Calculated properties

MACE-MPA-0 (machine-learned potential) run on PdCuSnBi (P3m1) finished: lowest zone-center optical phonon frequency (negative if imaginary) = 81.83 cm^-1
PBEsol run on spinel CdAl2O4 (Fd-3m), [001] axis strained by +1.6%, remaining dimensions unchanged finished: lowest zone-center optical phonon frequency (negative if imaginary) = 133.8 cm^-1, direction-averaged optical dielectric constant = 3.781, static refractive index n(0) averaged over directions = 1.945, optical anisotropy Δn (n_e − n_o) = 0.007
MACE-MPA-0+D3(BJ) (machine-learned potential) run on Mg4AlNbO8 (magnesium aluminum niobium oxide) (I-4) finished: lowest zone-center optical phonon frequency (negative if imaginary) = 97.82 cm^-1
PBE run on wurtzite GaAs (P63mc) finished: lowest zone-center optical phonon frequency (negative if imaginary) = 54.98 cm^-1
SevenNet-l3i5 (machine-learned potential) run on IrPdSi2 (iridium palladium silicide) (P21/m) finished: lowest zone-center optical phonon frequency (negative if imaginary) = 46.12 cm^-1
MACE-MPA-0 (machine-learned potential) run on HfTiSiGe (Pm) finished: lowest zone-center optical phonon frequency (negative if imaginary) = 89.34 cm^-1
PBEsol run on ordered Sn0.25Si0.75 (P-3m1), (10-10) biaxial strain, ε = -1% finished: lowest zone-center optical phonon frequency (negative if imaginary) = 44.76 cm^-1
PET-MAD-S 1.6 (machine-learned potential) run on ordered TiSi0.5Ge0.5 (C2/m), (001) biaxial strain, ε = +2% finished: lowest zone-center optical phonon frequency (negative if imaginary) = 37.87 cm^-1
PET-OMAD-S (machine-learned potential) run on intermetallic InBi (Pmmn) finished: lowest zone-center optical phonon frequency (negative if imaginary) = 18.93 cm^-1
PET-OMat-S (machine-learned potential) run on intermetallic MgTiAgTl (F-43m), at the lattice parameters of MgHfAgTl finished: lowest zone-center optical phonon frequency (negative if imaginary) = 71.93 cm^-1
SevenNet-l3i5 (machine-learned potential) run on Al1 In1 P6 Sc3 Y1 (Pmm2) finished: lowest zone-center optical phonon frequency (negative if imaginary) = -141.1 cm^-1
PBEsol run on BiInS3 (bismuth indium sulfide), freestanding sheet finished: lowest zone-center optical phonon frequency (negative if imaginary) = 38.42 cm^-1
LDA run on PtS2 (platinum sulfide) (P-3m1) finished: lowest zone-center optical phonon frequency (negative if imaginary) = 293.0 cm^-1
PET-OMat-S (machine-learned potential) run on GeHf2N4 (Pm) finished: lowest zone-center optical phonon frequency (negative if imaginary) = 53.95 cm^-1
EAM (force field) run on Ti3MoCo2 (Fmm2) (remark: doubtful: it relaxed to a cell whose proportions differ from the given one's by over 8%) finished: lowest zone-center optical phonon frequency (negative if imaginary) = 121.2 cm^-1
MACE-MPA-0 (machine-learned potential) run on Ba2AgSb (barium silver antimonide) (Fm-3m), (110) biaxial strain, ε = +0.5% finished: lowest zone-center optical phonon frequency (negative if imaginary) = 56.49 cm^-1
PBE run on ordered Cd0.5Zn0.5S (R3m) finished: lowest zone-center optical phonon frequency (negative if imaginary) = 55.62 cm^-1
r2SCAN run on cubic BaTiO3, [110] axis strained uniaxially by -0.5% finished: lowest zone-center optical phonon frequency (negative if imaginary) = -229.4 cm^-1, direction-averaged optical dielectric constant = 6.039, static refractive index n(0) averaged over directions = 2.458 [measured: unstrained BaTiO3 (P4mm): electronic permittivity = 5.76 (approximate, square of visible refractive index 2.4); unstrained BaTiO3 (cubic perovskite, Pm-3m): refractive index = 2.4 (single crystal, paraelectric phase)]
PBEsol run on Br1 P1 Pb1 Sr1 (Pmm2) finished: lowest zone-center optical phonon frequency (negative if imaginary) = -29.40 cm^-1
PW91 run on MgAgAs-type LuPtSb finished: lowest zone-center optical phonon frequency (negative if imaginary) = 128.9 cm^-1
rev-vdW-DF2 run on WMoSe2Te2 (P-6m2), +2.4% biaxial strain in the (0001) plane finished: lowest zone-center optical phonon frequency (negative if imaginary) = 23.82 cm^-1
PBEsol run on GaAlP2 (P-4m2), +2.4% biaxial strain in the (110) plane finished: lowest zone-center optical phonon frequency (negative if imaginary) = 118.7 cm^-1, direction-averaged optical dielectric constant = 9.629
PBE+D3(BJ) run on ordered Hf0.5Zr0.5Br4 (P2) finished: lowest zone-center optical phonon frequency (negative if imaginary) = 29.59 cm^-1
PET-OMat-S (machine-learned potential) run on C1 Hf1 N4 Ti4 (R3m) finished: lowest zone-center optical phonon frequency (negative if imaginary) = 98.80 cm^-1